Computed values

D022 MoNi3 in I4/mmm / r2SCAN / rigidity modulus 102 GPa / Young modulus 269 GPa
B<sub>2</sub>S<sub>2</sub>O<sub>9</sub> in C2 / r2SCAN+rVV10 / volume per atom 10.4 Å3/atom